Calculated properties

Crystal, Space group, observed, Theory, ΔHf [eV/atom]
FeNiSi4, P4/mmm, -, r2SCAN, -0.29
monoclinic Hf2ZrTi2Os5Ir5Al5, C2, -, r2SCAN, -0.91
rhombohedral Pb3Ta2S4, R-3m, -, vdW-DF3-opt2, -0.83
CsCuHfSe3, Cmcm, -, HSE06, -1.29
hexagonal KNbO2, P-6m2, -, r²SCAN+rVV10, -2.40
rhombohedral Rb3YTeO6, R-3c, -, r2SCAN, -2.06
monoclinic GeSiB5, P21/c, -, r2SCAN, 0.01
Li2AcInSe4, Ama2, -, r2SCAN, -1.49
BaCeO3, Pnma, "formation enthalpy = -1686.5 kJ/mol (298.15 K, calorimetry)", r2SCAN, -3.43
orthorhombic Ba3Cu2O5, Immm, -, r2SCAN, -2.03
NaTl11Pa4F32, Amm2, -, PBE0, -3.02
rhombohedral LaYSeS, R3m, -, PBEsol, -2.03
orthorhombic ordered Cd0.75Zn0.25O, Pmn21, -, r²SCAN+rVV10, -1.37
triclinic La7NiThTa7O32, P1, -, r²SCANh, -3.39
Ba2Cu3Ag14, R-3m, -, r2SCAN, -0.07
monoclinic AlNbCl8, C2/c, -, r²SCAN+rVV10, -1.69
monoclinic CrSi2O7, C2, -, r2SCAN, -2.45
Mg3Ni4P4, Immm, -, r2SCAN, -0.61
orthorhombic GeS, Pbcn, "GeS (orthorhombic, Pnma): formation enthalpy = -0.358 eV/atom", r²SCAN+rVV10, -0.24
monoclinic Au2TeO6, P21/c, -, r²SCAN+D4, -0.40
orthorhombic Cu12Sb3AsS16, Amm2, -, r²SCAN+rVV10, -0.30
tetragonal LuCo2P2, I4/mmm, -, r2SCAN, -0.99
Y3Ru4Si4, I4/mmm, -, r2SCAN, -0.92
hexagonal La2AgPO2, P63/mmc, -, r2SCAN, -2.46
Fe8Co11Ge4, P-42m, -, r2SCAN, -0.18
trigonal Zr19N20, P-3m1, -, r2SCAN, -1.87
Hf2Au4ZnIn, P4/mmm, -, r2SCAN, -0.46
monoclinic Mo2Pd, C2/m, -, r2SCAN, 0.05
tetragonal Ac4SbAs2N, I-42d, -, r2SCAN, -1.54
monoclinic CsTaO3, P21/c, -, r²SCAN+rVV10, -2.89
tetragonal Bi2O2S, I4/mmm, -, r²SCAN+rVV10, -1.11
DyOBr, P4/nmm, -, r2SCAN, -3.27